First-principles data

| crystal | symmetry | system | theory | remark | result |
|---|---|---|---|---|---|
| Co-Ir compound CoIr₃ | Pmmm | same cell size and shape as CoCu₃ | PBEsol | - | calculated bandgap energy 0.0 eV |
| lanthanum lutetium oxide (LaLuO₃) | Pnma | (010) in-plane biaxial strain of -0.8% | PBEsol | doubtful | directionally averaged hole effective mass (harmonic mean) 1.089 mₑ |